- tetragonal Sc3ZrCu2 [No. 123], under biaxial strain of +2.4% in the (001) plane, other dimensions fixed: PET-OMat-S (machine-learned potential) (remark: without LO-TO splitting) highest-frequency Γ mode without LO–TO splitting 194 cm^-1
- Ca2HfZrSbP3 [Pm], at 4 GPa: DFT (r2SCAN) (remark: without LO-TO splitting) highest-frequency Γ mode without LO–TO splitting 336 cm^-1
- tetragonal FeAs2 (iron diarsenide) [No. 140]: DFT (PBEsol) (remark: without LO-TO splitting) highest-frequency Γ mode without LO–TO splitting 248 cm^-1
- SrB2PtO6 [R-3], at 4 GPa: DFT (PBEsol) (remark: without LO-TO splitting) highest-frequency Γ mode without LO–TO splitting 1286 cm^-1